| Formula | Symmetry | Theory | Work function Φ [eV] |
|---|---|---|---|
| Fe5Pd7(311) surface | C2/m, no. 12 | r2SCAN | 4.70 |